First-principles data

DFT-HSE06 gives CaFe(NO)(CN)5·4H2O in P-1 a computed band gap of 4.1 eV.

DFT-r2SCAN gives As1 Cs1 Hg1 O4 in P-1, No. 2 a distance to the next valence band of 0.21 eV.

DFT-r2SCAN predicts that Al7 La3 Pd2 in R-3m, No. 166 has an electrons per atom (filled shells, La 5d) of 2.3, a band centre from the Fermi level (filled shells, La 5d) of -2.01 eV, an electrons per atom (filled shells, La 4f) of 0.2, a band centre from the Fermi level (filled shells, La 4f) of -1.44 eV, an electrons per atom (filled shells, Pd 4d) of 9.3 and a band centre from the Fermi level (filled shells, Pd 4d) of -3.58 eV.

DFT-r2SCAN predicts that Fe1 Ir2 Mn1 Ta2 Zn2 in P-4m2, No. 115 has a computed band gap of 0.0 eV.

r2SCAN+rVV10 predicts that FrTlS in Pnma has a computed band gap of 1.8 eV.

r2SCAN+rVV10 gives K4NaPa3Se8 in R-3m a plasma frequency of 0.81 eV, a rms Fermi velocity of 1.35 ×10⁵ m/s, a resistivity times mean free path of 109 ×10⁻¹⁶ Ω m², a lowest plasma frequency of 0.31 eV, a highest plasma frequency of 0.96 eV and a resistivity times mean free path along best axis of 76.1 ×10⁻¹⁶ Ω m².

DFT-r2SCAN predicts that Ca4 Ga1 Rh1 in C2/c, No. 15 has a permittivity at 633 nm (ε1) of -6.5 and a permittivity at 633 nm (ε2) of 12.

DFT-r2SCAN predicts that Ag2Cr2VS6 in C2/m has a formation energy of -0.8 eV per atom.

r2SCAN+rVV10 predicts that C12H19BiN2O4S in Pc has a bulk over shear modulus of 2.10, a longitudinal sound speed of 2.60 km/s, a transverse sound speed of 1.40 km/s, a mean sound speed of 1.57 km/s, a Debye temperature of 215 K and a minimum lattice thermal conductivity of 0.64 W/(m K).

DFT-r2SCAN gives La3FeGe2 in Pnma a magnetic moment of 0.2 μB per atom.

r2SCAN + SOC predicts that Ca3Al2(SeO3)6 in R-3c has a valence spin splitting of 0.00 meV, a valence spin splitting coefficient α of 0.00 eV Å, a conduction spin splitting of 0.00 meV and a conduction spin splitting coefficient α of 0.00 eV Å.

r2SCAN+rVV10 predicts that Na2 Pa1 Se6 U2 in C2/m, No. 12 has an energy above hull of 50 meV/atom, a cohesive energy of 4.96 eV/atom, a density of 6.49 g/cm³ and a formation energy with spin-orbit coupling of -1.543 eV/atom.

DFT-r2SCAN gives Sc5Ir4Pd in P4/mmm an interband ε2 (3 eV) of 7.2 and an interband ε2 (5 eV) of 18.

DFT-r2SCAN gives Ag1 In4 Sn4 in I-42m, No. 121 a computed band gap with spin-orbit coupling of 0.00 eV.

DFT-r2SCAN gives K2 O6 Sn1 Tl2 in C2/m, No. 12 a field gradient Vzz (Sn) of 4.94 ×10²¹ V/m² and a field gradient's asymmetry (Sn) of 0.08.

DFT-r2SCAN predicts that La2 Mg1 Rh3 Sb4 in P-4m2, No. 115 has a colour CIELAB (L*) of 71, a colour CIELAB (a*) of -1, a colour CIELAB (b*) of -2 and a colour CIELAB (C*) of 2.

DFT-r2SCAN predicts that recoil-free γ-ray resonance absorption by antimony-121 in Rh7 Sb6 Y4 in Im-3m, No. 229 has an isomer shift against InSb (Sb) of 1.60 mm/s, a quadrupole coupling (Sb) of -4.13 mm/s, a field gradient Vzz (Sb) of 9.42 ×10²¹ V/m² and a field gradient's asymmetry (Sb) of 0.00.

r2SCAN+rVV10 gives S1 Y3 Zn1 in Pnma, No. 62 a mean Bader basin volume (Y) of 20.2 Å³, a mean Bader basin volume (Zn) of 36.7 Å³ and a mean Bader basin volume (S) of 26.7 Å³.

DFT-r2SCAN predicts that Au2 Pd7 Y3 in R-3m, No. 166 has a states at the Fermi level per eV per atom of its element (Y 4d) of 0.50, a states at the Fermi level per eV per atom of its element (Pd 4d) of 0.22 and a states at the Fermi level per eV per atom of its element (Au 5d) of 0.057.

DFT-r2SCAN predicts that Ni2 Sb2 Sc1 Y1 in Pm, No. 6 has an electrons per atom (filled shells, Sb 5s) of 1.5, a band centre from the valence band top (filled shells, Sb 5s) of -10.08 eV, an electrons per atom (filled shells, Sb 5p) of 3.8 and a band centre from the valence band top (filled shells, Sb 5p) of -3.43 eV.

r2SCAN+rVV10 shifted to the HSE06 gap gives C19H24N4O3 in P1, No. 1 a refractive index at 589 nm (at 49° from b) of 1.54, a refractive index at 589 nm (at 41° from b) of 1.80 and a refractive index at 589 nm (at 41° from a) of 1.89.

DFT-r2SCAN predicts that Al2 B28 Y1 in P1, No. 1 has an electron mass (at 20° from b) of 0.36 m_e, an electron mass (at 7° from a) of 0.62 m_e and an electron mass (at 10° from the normal to the ab plane) of 3.8 m_e.

DFT-r2SCAN gives LiSb3O4I2 in Amm2 a distance to the next valence band of 0.08 eV.

DFT-HSE06 predicts that Hg3 Se4 Zn1 in I-42m, No. 121 has a computed band gap of 0.4 eV.

DFT-r2SCAN gives Cu1 Rh6 Ti5 in Immm, No. 71 a states at the Fermi level per eV per atom of its element (Ti 3d) of 1.01, a states at the Fermi level per eV per atom of its element (Rh 4d) of 0.40 and a states at the Fermi level per eV per atom of its element (Cu 3d) of 0.14.

DFT-r2SCAN predicts that Ca2 Ir4 Mn1 Si3 in P-4m2, No. 115 has a states at the Fermi level of 0.31 per eV per atom.

DFT-r2SCAN predicts that C3 N1 O4 Sc8 in R-3m, No. 166 has a reflectance (450 nm) of 30 %, a reflectance (550 nm) of 30 %, a reflectance (633 nm) of 25 % and a reflectance (650 nm) of 24 %.

DFT-r2SCAN predicts that Rb3LaAc2O6 in C2/m has an energy above hull of 2 meV/atom, a cohesive energy of 5.29 eV/atom, a density of 6.27 g/cm³ and a formation energy with spin-orbit coupling of -2.772 eV/atom.

DFT-HSE06 predicts that Ba2 Ga1 O6 Ta1 in R-3m, No. 166 has a computed band gap of 5.3 eV.

DFT-r2SCAN predicts that Gd1 Ir2 La1 O2 P2 in P4mm, No. 99 has a nearest neighbours (Gd–O) of 2.28 Å, a nearest neighbours (Ir–P) of 2.36 Å and a nearest neighbours (La–O) of 2.36 Å.

r2SCAN+U predicts that Fe1 Hf1 O6 Sb1 in P42nm, No. 102 has a sizes of spin moments (with spin-orbit coupling, Fe) of 4.06 μB.

DFT-r2SCAN predicts that VCr2Mn in I4/mmm has a resistivity times mean free path along worst axis of 32.2 ×10⁻¹⁶ Ω m² and a spin polarisation of current of 45 %.